Calculated properties

r²SCAN gives cleavage along the (011̄2) plane of Be (beryllium) (P6₃/mmc, hexagonal) (interlayer spacing 0.44 Å at the cleavage plane) (remark: not checked against measurements) a relaxed work of separation (both faces together, in the 1×1 cell) of 4.62 J/m², a rigid work of separation (both faces together, unrelaxed) of 4.84 J/m², a peak traction (in rigid separation) of 40.4 GPa, an opening at the peak traction of 0.6 Å and a rigid work of separation per broken bond of 0.36 eV.
r²SCAN+rVV10 on r²SCAN geometries gives cleavage on the (010) plane of HfSi2 (Cmcm) (C49 structure, axes c < a < b, with a stepped cut in a cell of 3.64 × 7.31 Å) (remark: not checked against measurements) a relaxed work of separation (both faces together, for the lowest structure found in r2SCAN) of 3.80 J/m².
PBEsol on rescaled r²SCAN geometries gives cleavage along the (110) plane of TiC (titanium(IV) carbide) (Fm3̄m, cubic) (stepped fracture surface, lateral cell size 4.33 Å by 6.12 Å) (remark: not checked against measurements) a relaxed work of separation (both faces together, for the lowest structure found in r2SCAN) of 6.00 J/m².
r²SCAN+rVV10 on rescaled PBEsol geometries gives cleavage through a sheet of Ag on Co sites in the (0001) plane of Co (P63/mmc) (4.78 Ag per nm² or 1 per 4 primitive cells of the plane, neutral cell, cut between atomic planes 1.98 Å apart) (remark: not checked against measurements) a relaxed work of separation (both faces together) of 4.08 J/m².
r²SCAN+rVV10 on r²SCAN geometries predicts that cleavage along the (100) plane of RuAl (ruthenium monoaluminide) (Pm3̄m, cubic) (cleavage between adjacent Ru and Al planes spaced 1.49 Å apart) (remark: not checked against measurements; r2SCAN probably overstates the clean faces' magnetism) has a relaxed work of separation (both faces together, in the 1×1 cell) of 6.20 J/m², a rigid work of separation (both faces together, unrelaxed) of 6.67 J/m² and a peak traction (in rigid separation, estimated at r2SCAN's peak opening) of 38.2 GPa.
r²SCAN+rVV10 on r²SCAN geometries predicts that cleavage along the (100) plane of Pt (platinum) (Fm3̄m, cubic) (interlayer spacing 1.97 Å at the cleavage plane) (remark: not checked against measurements) has a relaxed work of separation (both faces together, in the 1×1 cell) of 4.95 J/m², a rigid work of separation (both faces together, unrelaxed) of 5.02 J/m² and a peak traction (in rigid separation, estimated at r2SCAN's peak opening) of 32.5 GPa.
PBEsol on rescaled r²SCAN geometries gives cleavage through a sheet of Rh on Al sites in the (111) plane of Al (Fm-3m) (3.63 Rh per nm² or 1 per 4 primitive cells of the plane, neutral cell, cut between atomic planes 2.30 Å apart) (remark: not checked against measurements) a relaxed work of separation (both faces together) of 2.06 J/m².
PBEsol on rescaled r²SCAN geometries predicts that cleavage on the (111) plane of ZnS (F-43m) (with a stepped cut in a cell of 7.63 × 7.63 Å at 60°) (remark: not checked against measurements; may be of another magnetic state; may depend on the slab's thickness) has a relaxed work of separation (both faces together, for the lowest structure found in r2SCAN) of 1.472 J/m².
r²SCAN predicts that cleavage on the (001) plane of In (I4/mmm) (body-centred tetragonal structure, cut between atomic planes 2.52 Å apart) (remark: not checked against measurements; in r2SCAN the structure is unstable, or nearly so, even before it's strained) has a relaxed work of separation (both faces together, in the 1×1 cell) of 0.715 J/m², a rigid work of separation (both faces together, unrelaxed) of 0.714 J/m², a peak traction (in rigid separation) of 3.69 GPa, an opening at the peak traction of 0.6 Å and a rigid work of separation per broken bond of 0.12 eV.
PBEsol on rescaled r²SCAN geometries gives cleavage along a (0001) plane doped with P at Ru sites in Ru (elemental ruthenium) (P6₃/mmc, hexagonal) (P coverage 3.95 atoms nm⁻² or 1 per 4 primitive 1×1 cells, no net cell charge, cleavage through a 2.13 Å interlayer gap) (remark: not checked against measurements) a relaxed work of separation (both faces together) of 5.03 J/m².
PBEsol on rescaled r²SCAN geometries gives cleavage on the (11-20) plane of GeTe (R3m) (polar rhombohedral structure, cut between atomic planes 2.09 Å apart, with Ge and Te outermost on both sides) (remark: not checked against measurements) a relaxed work of separation (both faces together, in the 1×1 cell) of 0.866 J/m², a rigid work of separation (both faces together, unrelaxed) of 1.187 J/m² and a peak traction (in rigid separation, estimated at r2SCAN's peak opening) of 8.26 GPa.
r²SCAN+rVV10 on r²SCAN geometries predicts that cleavage along the (111) plane of SiC (carborundum) (F4̄3m, cubic) (cleavage between adjacent Si and C planes spaced 1.89 Å apart) (remark: not checked against measurements; may depend on the slab's thickness) has a relaxed work of separation (both faces together, in the 1×1 cell) of 7.40 J/m² and a rigid work of separation (both faces together, unrelaxed) of 7.93 J/m².
r²SCAN+rVV10 on r²SCAN geometries gives cleavage on the (310) plane of Mo (Im-3m) (cut between atomic planes 1.00 Å apart) (remark: not checked against measurements; r2SCAN probably overstates the clean faces' magnetism) a relaxed work of separation (both faces together, in the 1×1 cell) of 7.41 J/m², a rigid work of separation (both faces together, unrelaxed) of 8.10 J/m² and a peak traction (in rigid separation, estimated at r2SCAN's peak opening) of 43.0 GPa.
RPBE on rescaled r²SCAN geometries predicts that cleavage along a (111) plane doped with Mg at Cu sites in Cu (copper) (Fm3̄m, cubic) (Mg coverage 4.52 atoms nm⁻² or 1 per 4 primitive 1×1 cells, no net cell charge, cleavage through a 2.06 Å interlayer gap) (remark: not checked against measurements) has a relaxed work of separation (both faces together) of 1.959 J/m².
HSE06 on r²SCAN geometries predicts that cleavage along the (110) plane of MgO (magnesium monoxide) (Fm3̄m, cubic) (interlayer spacing 1.48 Å at the cut, mixed Mg/O termination on both faces) (remark: not checked against measurements) has a relaxed work of separation (both faces together, in the 1×1 cell) of 4.80 J/m².
r²SCAN+rVV10 on r²SCAN geometries predicts that cleavage along the (211) plane of BaF₂ (barium difluoride) (Fm3̄m, cubic) (fluorite phase, cleavage across a 1.26 Å interlayer gap, exposing barium and fluorine on each face) (remark: not checked against measurements) has a relaxed work of separation (both faces together, in the 1×1 cell) of 1.278 J/m², a rigid work of separation (both faces together, unrelaxed) of 2.13 J/m² and a peak traction (in rigid separation, estimated at r2SCAN's peak opening) of 10.0 GPa.
RPBE on rescaled r²SCAN geometries gives cleavage along the (011̄2) plane of Bi (elemental bismuth) (R3̄m, rhombohedral) (A7 lattice, split between adjacent planes of atoms spaced 3.07 Å apart) (remark: not checked against measurements; may depend on the slab's thickness) a relaxed work of separation (both faces together, in the 1×1 cell) of 0.337 J/m².
r²SCAN predicts that cleavage along the (001) plane of MgF₂ (magnesium difluoride) (P4₂/mnm, tetragonal) (rutile phase, mixed Mg/F termination on both faces, cut through a 1.52 Å interlayer gap) (remark: not checked against measurements) has a relaxed work of separation (both faces together, in the 1×1 cell) of 2.35 J/m², a rigid work of separation (both faces together, unrelaxed) of 2.97 J/m², a peak traction (in rigid separation) of 21.5 GPa, an opening at the peak traction of 0.49 Å and a rigid work of separation per broken bond of 0.98 eV.
r²SCAN predicts that cleavage along the (100) plane of RuSi (ruthenium monosilicide) (Pm3̄m, cubic) (stepped fracture surface, lateral cell size 4.12 Å by 4.12 Å) (remark: not checked against measurements; r2SCAN probably overstates the clean faces' magnetism) has a relaxed work of separation (both faces together, for the lowest structure found in r2SCAN) of 3.72 J/m².
r²SCAN predicts that the C54 TiSi2(001) / about 5 Å of melt-quenched TiN / C54 TiSi2(001) junction (mean of 3 small samples, listed from the bottom up, close-packed rows parallel, with a the shortest axis and c the longest) (remark: this method missed its lab check; a learned potential made the glass; the film has reacted with the leads; the parted faces rebuild; it has moments that may be an artifact) has a relaxed work of separation (at the weakest rigid cut) of 2.71 J/m².
r²SCAN predicts that cleavage along the (211) plane of ZrC (zirconium(IV) carbide) (Fm3̄m, cubic) (a cut that shares one atomic plane's atoms between the two sides, with C outermost on one side and Zr on the other) (remark: not checked against measurements; may depend on the slab's thickness; a molecule has left the face, so the crystal has begun to decompose; r2SCAN probably overstates the clean faces' magnetism) has a relaxed work of separation (both faces together, in the 1×1 cell) of 5.62 J/m².
PBEsol on rescaled r²SCAN geometries gives cleavage along the (101) plane of WSi₂ (tungsten silicide) (I4/mmm, tetragonal) (C11b-type structure, split across a 0.98 Å interlayer gap, exposing silicon on each face) (remark: not checked against measurements) a relaxed work of separation (both faces together, in the 1×1 cell) of 4.86 J/m², a rigid work of separation (both faces together, unrelaxed) of 5.12 J/m² and a peak traction (in rigid separation, estimated at r2SCAN's peak opening) of 40.8 GPa.
RPBE on rescaled r²SCAN geometries gives cleavage along the (112̄0) plane of WC (tungsten monocarbide) (P6̄m2, hexagonal) (WC-type, cleaved between atomic planes spaced 1.46 Å apart, both surfaces W/C-terminated) (remark: not checked against measurements) a relaxed work of separation (both faces together, in the 1×1 cell) of 7.02 J/m², a rigid work of separation (both faces together, unrelaxed) of 8.05 J/m² and a peak traction (in rigid separation, estimated at r2SCAN's peak opening) of 64.2 GPa.
r²SCAN+rVV10 on r²SCAN geometries gives cleavage along the (100) plane of C (carbon) (Fd3̄m, cubic) (cleaved between layers 0.89 Å apart, reconstructed surface cell 2.52 × 5.03 Å) (remark: not checked against measurements) a relaxed work of separation (both faces together, for the lowest structure found in r2SCAN) of 11.13 J/m².
RPBE on rescaled r²SCAN geometries predicts that cleavage on the (111) plane of CoSi2 (Fm-3m) (fluorite-type structure, cut between atomic planes 1.53 Å apart, with Si outermost on both sides) (remark: not checked against measurements) has a relaxed work of separation (both faces together, in the 1×1 cell) of 2.62 J/m², a rigid work of separation (both faces together, unrelaxed) of 2.71 J/m² and a peak traction (in rigid separation, estimated at r2SCAN's peak opening) of 26.3 GPa.
r²SCAN+rVV10 on r²SCAN geometries predicts that cleavage along the (110) plane of PbS (lead monosulfide) (Fm3̄m, cubic) (interlayer spacing 2.11 Å at the cut, mixed Pb/S termination on both faces) (remark: not checked against measurements; may depend on the slab's thickness) has a relaxed work of separation (both faces together, in the 1×1 cell) of 1.072 J/m².
RPBE on rescaled r²SCAN geometries gives cleavage along the (001) plane of TiSi₂ (titanium disilicide) (Fddd, orthorhombic) (C54-type structure, setting with b < a < c, cleavage between layers 2.13 Å apart, mixed Ti/Si termination on both faces) (remark: not checked against measurements) a relaxed work of separation (both faces together, in the 1×1 cell) of 3.50 J/m², a rigid work of separation (both faces together, unrelaxed) of 3.53 J/m² and a peak traction (in rigid separation, estimated at r2SCAN's peak opening) of 32.2 GPa.
r²SCAN gives cleavage through a sheet of Cu on Ag sites in the (111) plane of Ag (Fm-3m) (3.42 Cu per nm² or 1 per 4 primitive cells of the plane, neutral cell, cut between atomic planes 2.37 Å apart) (remark: not checked against measurements) a relaxed work of separation (both faces together) of 1.954 J/m².
r²SCAN gives cleavage along the (111) plane of Si (elemental silicon) (Fd3̄m, cubic) (interlayer spacing 2.36 Å at the cleavage plane) (remark: not checked against measurements) a relaxed work of separation (both faces together, in the 1×1 cell) of 3.14 J/m², a rigid work of separation (both faces together, unrelaxed) of 3.20 J/m², a peak traction (in rigid separation) of 22.3 GPa, an opening at the peak traction of 0.6 Å and a rigid work of separation per broken bond of 2.56 eV.
HSE06 on r²SCAN geometries predicts that cleavage along the (0001) plane of SiO₂ (silicon(IV) oxide) (P3₁21, trigonal) (α-quartz structure, cut between atomic planes 0.54 Å apart, with O outermost on both sides, reconstructed in a cell of 4.91 × 8.51 Å) (remark: not checked against measurements; may depend on the slab's thickness; the slab may have begun to change phase, so it may depend on the thickness) has a relaxed work of separation (both faces together, for the lowest structure found in r2SCAN) of 1.002 J/m².
PBEsol on rescaled r²SCAN geometries gives cleavage along the (112̄0) plane of LiNbO₃ (lithium metaniobate) (R3c, rhombohedral) (LiNbO3-type structure, a corrugated cut whose sides interlock by 0.73 Å, with O outermost on both sides) (remark: not checked against measurements; a lower structure may be missing) a relaxed work of separation (both faces together, in the 1×1 cell) of 2.23 J/m².
r²SCAN+rVV10 on r²SCAN geometries predicts that cleavage along the (101) plane of Pt₂Si (diplatinum silicide) (I4/mmm, tetragonal) (cut between atomic planes 1.64 Å apart, with Pt outermost on both sides) (remark: not checked against measurements) has a relaxed work of separation (both faces together, in the 1×1 cell) of 3.40 J/m², a rigid work of separation (both faces together, unrelaxed) of 3.92 J/m² and a peak traction (in rigid separation, estimated at r2SCAN's peak opening) of 26.4 GPa.